DFT results

GGA-PBE run on cubic AcS(100) surface (Fm-3m, no. 225) finished: γ_surf = 0.54 J m-2
r2SCAN+rVV10 run on monoclinic Y2CuO2Br3(001) surface (Pm, no. 6) finished: γ_surf = 0.10 J m-2
r²SCAN run on tetragonal Ti5SiSb2(110) surface (I4/mcm, no. 140) finished: γ_surf = 1.64 J m-2
r2SCAN+rVV10 run on tetragonal CaRh2Si2(103) surface (I4/mmm, no. 139) finished: γ_surf = 1.67 J m-2
r2SCAN+rVV10 run on tetragonal ThNTe(103) surface (I4/mmm, no. 139) finished: γ_surf = 0.94 J m-2
GGA-PBE run on Ir2Sb (Fd-3m), (211) surface, another cut (remark: perhaps lowered by a distortion) finished: γ_surf = 0.18 J m-2
r2SCAN+rVV10 run on hexagonal BiCuSe2(10-11) surface (P6_3mc, no. 186) (remark: may be polar) finished: γ_surf = 0.55 J m-2
r²SCAN run on Zr3Mo2Ga3B (P63/mcm), (11-21) surface finished: γ_surf = 2.36 J m-2
GGA-PBE run on tetragonal Ir2SiB2(105) surface (I4/mmm, no. 139) finished: γ_surf = 1.30 J m-2
r2SCAN+rVV10 run on chalcopyrite ZnSiAs2(100) surface finished: γ_surf = 1.05 J m-2
r²SCAN run on beta-Sn(112) surface (I4_1/amd, no. 141) finished: γ_surf = 0.46 J m-2; vs expt.: Sn (I41/amd): mean surface energy = 0.673 J/m² (at melting point, in vacuum, zero creep)
r²SCAN run on trigonal CaNiAl4Si2(0001) surface (P-3m1, no. 164), different surface termination, without spin polarization finished: γ_surf = 1.21 J m-2
r²SCAN run on tetragonal RhIn3(111) surface (P4_2/mnm, no. 136) finished: γ_surf = 0.82 J m-2
r2SCAN+rVV10 run on half-Heusler LaPdBi(110) surface finished: γ_surf = 1.14 J m-2
r²SCAN run on rock salt LaS(100) surface finished: γ_surf = 0.64 J m-2
GGA-PBE run on CsPt2Ge2 (I4/mmm), (001) surface, another cut finished: γ_surf = 0.40 J m-2
r2SCAN+rVV10 run on cubic V3AlH(100) surface (Pm-3m, no. 221) finished: γ_surf = 2.63 J m-2
r²SCAN run on tetragonal AcPt2Si2(100) surface (I4/mmm, no. 139) finished: γ_surf = 1.30 J m-2
r2SCAN+rVV10 run on TlSc2InSe4 (R-3m), (0001) surface finished: γ_surf = 0.20 J m-2
GGA-PBE run on tetragonal Cs4LiTiO4(310) surface (I-4, no. 82) finished: γ_surf = 0.04 J m-2
r²SCAN run on ThAu2 (P6/mmm), (0001) surface finished: γ_surf = 1.19 J m-2
r²SCAN run on triclinic MgWO3(211) surface (P-1, no. 2) finished: γ_surf = 1.41 J m-2
r²SCAN run on hexagonal BaCuBi(10-10) surface (P6_3/mmc, no. 194) finished: γ_surf = 0.58 J m-2
r²SCAN run on rhombohedral TbNi12B6(13-41) surface (R-3m, no. 166), spin polarization neglected finished: γ_surf = 2.26 J m-2
r²SCAN run on scheelite-type SmVO4(114) surface finished: γ_surf = 1.00 J m-2
r²SCAN run on hexagonal Ti2ZnN(10-12) surface (P6_3/mmc, no. 194) finished: γ_surf = 2.09 J m-2
r2SCAN+rVV10 run on monoclinic InCl3(111) surface (C2/m, no. 12) finished: γ_surf = 0.25 J m-2
r²SCAN run on tetragonal NaHf4OsBi2(110) surface (I4/mcm, no. 140) finished: γ_surf = 0.32 J m-2
r²SCAN run on triclinic CuMo6S8(100) surface (P1, no. 1) finished: γ_surf = 0.45 J m-2
r²SCAN run on tetragonal BaRh2P2(001) surface (I4/mmm, no. 139) finished: γ_surf = 0.69 J m-2
r2SCAN+rVV10 run on monoclinic Rb2Cd2O3(10-1) surface (P2_1/c, no. 14) finished: γ_surf = 0.60 J m-2
r²SCAN run on α-Rh2O3(01-15) surface finished: γ_surf = 1.99 J m-2